DFT results

When C26H26Br2O2P2 in P-1 is calculated with r2SCAN+rVV10, the energy above hull is 138 meV/atom, the cohesive energy is 4.92 eV/atom and the density is 1.62 g/cm³.